DFT (r2SCAN) gives Ta3Ni7 (P-1) a magnetic moment of 0.0 μ_B/atom.
r2SCAN, against HSE06's band edges gives a Cr_Sn center in Bi12 O20 Sn1 (I23, No. 197) a position of the defect's donor level below E_CBM of 1.32 eV and a depth ΔE of the deepest defect level from the closer of Ec and Ev of 1.50 eV.
DFT (r2SCAN) predicts that In2 S2 Se1 (I41md, No. 109) has a bulk modulus of 20 GPa.
r2SCAN+U gives Ni8 O16 Ti1 Zn7 (R-3m, No. 166) (remark: the magnetic order is undecided) a magnetic moment of 0.1 μ_B/atom.
DFT (r2SCAN) gives Al3 Fe4 (R-3m, No. 166) a ρ_calc of 5.73 g/cm³, a decomposition energy (negative if stable) of 51 meV atom⁻¹, a cohesive energy of 4.39 eV per atom and a total density of states (TDOS) at EF of 0.56 per eV per atom.
DFT (r2SCAN) predicts that Sr23LuZr4O32 (Cmmm) has a ρ_calc of 4.93 g/cm³, a decomposition energy (negative if stable) of 44 meV atom⁻¹, a cohesive energy of 5.81 eV per atom and a total density of states (TDOS) at EF of 0.14 per eV per atom.
r2SCAN+U gives Ca1 Mg1 O6 Ti2 (R3, No. 146) a cell volume per atom of 11 Å³/atom.
DFT (r2SCAN) predicts that H1 O5 P1 Sb1 (P-1, No. 2) has a shear modulus G of 27 GPa and a modulus of elasticity in tension of 68 GPa.
DFT (r2SCAN) predicts that the (10-14) surface of Ta6Ni7 (R-3m) has an E_surf of 2.8 J/m2.
hybrid DFT (HSE06) gives Bi2Sb2Te3Se3 (R3m) a calculated Eg (direct) of 0.56 eV.
DFT (r2SCAN) predicts that the (011) face of Ni7 Zr2 (C2/m, No. 12) (without spin polarization) has a WF of 4.2 eV.
DFT (r2SCAN) predicts that Ge8 Ni13 Zn1 (P3121, No. 152) has an elongation of the equilibrium morphology of 1.07, a flatness of the Wulff construction of 1, a fraction of the Wulff shape covered by the predominant {hkl} family of 42 %, a surface energy weighted by Wulff facet area fractions of 1.46 J/m2, a nanoparticle formation energy (size 5 nm) of -0.118 eV per atom and a sphericity (Wulff construction) of 0.94.
the study of a defect (r2SCAN, against HSE06's band edges, with one trapped carrier's self-interaction removed) predicts that a Na_Zn center in Cd1 P4 Si2 Zn1 (I-4, No. 82) has an energy of formation of the defect with the Fermi energy at the gap centre, in the growth limit that favours it of 0.94 eV and an E_form (lowest-energy defect site, midgap EF, growth conditions favouring the defect) of 0.94 eV.
DFT (r2SCAN) gives Au11 Cu54 (P-6, No. 174) a cell volume per atom of 13 Å³/atom.
hybrid DFT (HSE06) gives Ag1 Cs1 Te3 Zr1 (P21/m, No. 11) a calculated Eg (direct) of 0.76 eV and a calculated band gap in the presence of spin-orbit coupling of 0.52 eV.
DFT (r2SCAN) gives ilmenite-type ZnGeO3 (R-3, No. 148) an εs of 14.
r2SCAN+rVV10 gives In1 La3 O6 (Cmc21, No. 36) a formation energy per atom of -3.3 eV per atom.
DFT (r2SCAN) predicts that Li2 Mn1 O10 Si4 (P-1, No. 2) has a magnetic moment of 0.0 μ_B/atom.
HSEsol gives Ba1 Cd3 Te12 Zn8 (P1, No. 1) a formation energy per atom of -0.6 eV per atom.
DFT (r2SCAN) predicts that the (110) surface of BaZn2O3 (Immm) has an E_surf of 0.9 J/m2.
DFT (r2SCAN) gives Hf3Ge (P42/n) a formation energy per atom of -0.5 eV per atom.
r2SCAN+U predicts that Co1 Cu8 Mn7 O16 (P-1, No. 2) (remark: the magnetic order is undecided) has a max. atomic moment of 3.44 μ_B, a magnetization of 0.95 T, an abs(P(EF)) of 100 % and a ferromagnetic stabilization energy relative to the lowest competing magnetic order of 2 meV per magnetic atom.
DFT (LDA) gives Ni1 Ti2 (Fd-3m, No. 227) a ρ_calc of 6.14 g/cm³, a decomposition energy (negative if stable) of 26 meV atom⁻¹ and a total density of states (TDOS) at EF of 1.31 per eV per atom.
r2SCAN+rVV10 predicts that Cd11Zn4ZrTe16 (I-42m) (remark: the magnetic order is undecided) has a magnetic moment of 0.1 μ_B/atom.
r2SCAN+rVV10 gives O3 Sn2 Sr1 (Pcca, No. 54) a ρ_calc of 4.59 g/cm³, a decomposition energy (negative if stable) of 133 meV atom⁻¹ and a cohesive energy of 4.87 eV per atom.
DFT (r2SCAN) gives Li2 O6 Sn1 Te1 (Pnn2, No. 34) a magnetic moment of 0.0 μ_B/atom.
r2SCAN+rVV10 gives Mn4FeGa (C2/m) (remark: 47% if the elements aren't told apart) a fraction of the Wulff shape covered by the predominant {hkl} family of 25 %.
PBE0 gives Zn7CrHf8F48 (C2/m) a calculated electronic band gap of 4.5 eV.
r2SCAN+rVV10 gives a V_Cd^{×} center in wurtzite CdSe (P63mc, No. 186) (Cd-rich regime) a formation energy of 3.8 eV.
DFT (r2SCAN) gives the (210) face of B12 Zr1 (Fm-3m, No. 225) an E_surf of 2.9 J/m2.
r2SCAN+DMFT at 600 K, paramagnetic predicts that Bi1 Cr1 Mg1 O5 (P21/c, No. 14) (double counting: following, kelvin: 600) has a DMFT gap in the paramagnetic phase of 0.0 eV, a largest screened local moment along one axis from paramagnetic DMFT of 0.91 μ_B and a largest equal-time local moment along one axis in DMFT of 1.78 μ_B.
DFT (r2SCAN) gives Os2 Si2 Y1 (I4/mmm, No. 139) a bulk modulus of 176 GPa.